Simulation summary

We ran DFT-r2SCAN on monoclinic LaRhF7 (space group P21/c) and found that its lanthanum electric field gradient (Vzz) is -10.6 ×10²¹ V/m², its ηQ(La) is 0.59, its abs(CQ) for La is 52.6 MHz, its La NQR frequency ν_NQR (highest line) is 10.8 MHz, its rhodium electric field gradient (Vzz) is -24.9 ×10²¹ V/m² and its ηQ(Rh) is 0.02.

When Na2SrP4O12 (space group P4/nbm) is calculated with DFT-r2SCAN, the sodium electric field gradient (Vzz) is 1.71 ×10²¹ V/m², the ηQ(Na) is 0.82, the abs(CQ) for Na is 4.29 MHz, the Na NQR frequency ν_NQR (highest line) is 2.38 MHz, the strontium electric field gradient (Vzz) is 1.95 ×10²¹ V/m² and the ηQ(Sr) is 0.00.

We ran r2SCAN+rVV10 on orthorhombic Ba2MnThSe5 (space group Cmc21) and found that its manganese electric field gradient (Vzz) is 5.52 ×10²¹ V/m², its ηQ(Mn) is 0.34, its abs(CQ) for Mn is 44.0 MHz, its Mn NQR frequency ν_NQR (highest line) is 12.9 MHz, its thorium electric field gradient (Vzz) is 17.4 ×10²¹ V/m² and its ηQ(Th) is 0.75.

When AlPS4 (space group P-42c) is calculated with r2SCAN+rVV10, the sulfur electric field gradient (Vzz) is 18.1 ×10²¹ V/m², the ηQ(S) is 0.48, the abs(CQ) for S is 30.4 MHz and the S NQR frequency ν_NQR (highest line) is 15.8 MHz.

We ran r2SCAN+rVV10 on orthorhombic Cs3AuBr (space group Ama2) and found that its bromine electric field gradient (Vzz) is -0.56 ×10²¹ V/m², its ηQ(Br) is 0.75, its abs(CQ) for Br is 4.18 MHz and its Br NQR frequency ν_NQR (highest line) is 2.27 MHz.

When hexagonal Zr6MnSb2 (space group P-62m) is calculated with DFT-r2SCAN, the manganese electric field gradient (Vzz) is 3.13 ×10²¹ V/m², the ηQ(Mn) is 0.05, the abs(CQ) for Mn is 25.0 MHz, the Mn NQR frequency ν_NQR (highest line) is 7.48 MHz, the antimony electric field gradient (Vzz) is 2.25 ×10²¹ V/m² and the ηQ(Sb) is 0.04.

When tetragonal Fe4CoSiB2 (space group I4/mcm) is calculated with DFT-r2SCAN, the silicon electric field gradient (Vzz) is 1.81 ×10²¹ V/m², the ηQ(Si) is 0.00, the boron electric field gradient (Vzz) is 0.25 ×10²¹ V/m², the ηQ(B) is 0.48, the abs(CQ) for B is 0.247 MHz and the B NQR frequency ν_NQR (highest line) is 0.128 MHz.

When Hf3Pd2CuAl3 (space group P-62m) is calculated with DFT-r2SCAN, the hafnium electric field gradient (Vzz) is 11.5 ×10²¹ V/m², the ηQ(Hf) is 0.53, the abs(CQ) for Hf is 938 MHz, the Hf NQR frequency ν_NQR (highest line) is 195 MHz, the palladium electric field gradient (Vzz) is 6.87 ×10²¹ V/m² and the ηQ(Pd) is 0.00.

When cubic Cs2LiSbCl6 (space group Fm-3m) is calculated with r2SCAN+rVV10, the cesium electric field gradient (Vzz) is 0.00 ×10²¹ V/m², the lithium electric field gradient (Vzz) is 0.00 ×10²¹ V/m², the antimony electric field gradient (Vzz) is 0.00 ×10²¹ V/m², the chlorine electric field gradient (Vzz) is 11.1 ×10²¹ V/m², the ηQ(Cl) is 0.00 and the abs(CQ) for Cl is 21.9 MHz.

We ran r2SCAN+U on Sr3Fe2O5 (space group Immm) and found that its iron electric field gradient (Vzz) is 4.66 ×10²¹ V/m² and its ηQ(Fe) is 0.08.

We ran DFT-r2SCAN on monoclinic ZrPd8Zn2 (space group C2/m) and found that its zirconium electric field gradient (Vzz) is -0.55 ×10²¹ V/m², its ηQ(Zr) is 0.63, its abs(CQ) for Zr is 2.35 MHz, its Zr NQR frequency ν_NQR (highest line) is 0.662 MHz, its zinc electric field gradient (Vzz) is -1.90 ×10²¹ V/m² and its ηQ(Zn) is 0.23.

We ran DFT-r2SCAN on Mn4Ir7Ge6 (space group Im-3m) and found that its manganese electric field gradient (Vzz) is 6.98 ×10²¹ V/m², its ηQ(Mn) is 0.00, its abs(CQ) for Mn is 55.7 MHz, its Mn NQR frequency ν_NQR (highest line) is 16.7 MHz, its germanium electric field gradient (Vzz) is -8.41 ×10²¹ V/m² and its ηQ(Ge) is 0.00.